clean tungsten (110) surface, full inhibitor layer of octylphosphonic acid (bound by OctPO3H2 → PC8H18O3* + ½ H2), 5.4 molecules per nm² in a 1.48 nm² surface cell
functional: r2SCAN+rVV10
remark: its electronic state is in doubt; some protons have moved
mean length of the O-W bonds to the surface: 2.21 Å
mean Bader charge of a molecule's largest adsorbed fragment: -0.72 e
change in the cell's dipole moment from the uninhibited surface (positive if its positive end points outward): 2.27 e Å